Formula	Space group	Case	Theory	Strain energy [meV/atom]	Direction-averaged in-plane stress σip (positive for tension) [GPa]
BaMgZrSe4	P4/nbm, #125	+2.4% biaxial strain in the (001) plane	BEEF-vdW	4.930	0.962